First-principles data

When an In atom (neighbours O at 2.11, 2.16, 2.17, 2.23, 2.39 and 2.41 Å; nearest metal Ga at 3.06 Å; 3.08 Å from the defect) at interstitial H (charge +1; as a hydroxyl; nearest metals Ga at 2.5 Å, In at 2.6 Å, In at 2.8 Å, In at 3.1 Å and In at 3.3 Å) in amorphous In-Ga-Zn oxide (In:Ga:Zn = 3:2:1) is calculated with LAK ΔSCF on r2SCAN geometries (remark: not checked against measurements; a learned potential made the glass; without the cell's charged background, about 0.2 eV higher per unit of positive charge), the core-level In 3d binding-energy shift (relative to its element's mean in the defect-free film) is 0.67 eV.
When In on P's site in zinc-blende InP (F-43m) (charge -2, atom: In with 4 In at 2.61 to 2.62 Å, part of the defect) is calculated with PBEsol ΔSCF on r2SCAN geometries (remark: such values missed their lab check, which had only other elements; one k-point can split like atoms by about 0.3 eV), the core-level In 3d binding-energy shift (relative to the perfect crystal) is -1.86 eV.
We ran r2SCAN ΔSCF on an In atom (with a share of the trapped electrons; neighbours O at 2.20, 2.23, 2.25 and 2.28 Å; nearest metal Zn at 2.56 Å; 2.7 Å from the defect) at interstitial H (charge -1; as a hydroxyl; nearest metals Zn at 2.5 Å, Zn at 2.7 Å, In at 2.7 Å, In at 3.0 Å and In at 3.0 Å) in In-Zn-O in the amorphous phase (In:Zn at. ratio 2:1) (remark: not checked against measurements; a learned potential made the glass; the structure isn't a minimum in HSE06; it may ionize in a larger cell; metals trap two of the electrons, and in HSE06 such forms are almost never as stable as charge +1; includes a lasting rearrangement of the glass; without the cell's charged background, about 0.2 eV higher per unit of positive charge) and found that its core-level In 3d binding-energy shift (relative to its element's mean in the defect-free film) is -0.38 eV.
We ran HSE06 ΔSCF on an In atom (bonded to 6 O at 2.08 to 2.41 Å; 2.8 Å from the defect's centre; 0.7 Å into the amorphous InGaZnO4 from the interface) at an O vacancy with added N (charge +5; 1.9 Å into the amorphous InGaZnO4 from the interface) in a stack of amorphous Al$_{2}$O$_{3}$ film on amorphous InGaZnO$_{4}$ (remark: atoms' shifts narrowly missed their lab check; one small model of the interface; includes a wider rearrangement of the stack; an unsure alignment; atoms move off their sites; the passivant doesn't stay bonded at the defect) and found that its core-level In 3d binding-energy shift (relative to the same atom without the defect) is 1.30 eV.